- CHC(O)CHCO on Rh(100): optB88-vdW//rev-vdW-DF2 (remark: the same calculation in rev-vdW-DF2 missed its lab check) formation energy E_f with respect to gaseous CH4, H2O and H2 4.37 eV
- gaseous Si(OMe)3(dmae), name: (2-dimethylaminoethoxy)trimethoxysilane: ωB97M-V//ωB97X-D3(BJ) N 2p AO contribution to the ionized MO (vertical ionization) 64 %, H 1s AO contribution to the ionized MO (vertical ionization) 20 %, C 2p AO contribution to the ionized MO (vertical ionization) 6 %, O 2p AO contribution to the ionized MO (vertical ionization) 4 %, RMS radius of the orbital vacated by vertical ionization 1.6 Å
- bare α-quartz SiO2(0001), closed by siloxane bridges, one impact of a neutral 50 eV Ar atom, incident along the normal, aimed at a point 0.1 Å from the highest Si atom, on a line that passes 1.57 Å from O at the top and 1.51 Å from O 0.1 Å below the top, slab at 0 K, at the moment of the greatest force on the projectile: HSE06 on r2SCAN geometries (remark: not checked against measurements; one trajectory, not a mean) potential energy change ΔE_pot from the resting slab and far-off projectile 29.80 eV
- hexagonal La2O3 (space group P-3m1, No. 164), H interstitial paired with an O monovacancy, charge -3, spin 1, on the O site with 4 La at a mean 2.39 Å, about C3v symmetry, nucleus: O with 4 La at 2.34 to 2.43 Å, 2.39 Å from the atom with the most spin, mean of 6 alike: PBEsol on HSE06 geometries (remark: not fully relaxed) isotropic hyperfine parameter a for ¹⁷O -0.66 MHz, axial component of the ¹⁷O hyperfine tensor, (A∥ − A_iso)/2 -0.70 MHz, electric quadrupole interaction constant eQV_zz/h of O-17 0.60 MHz, Voronoi spin population of the atom 0.040 electrons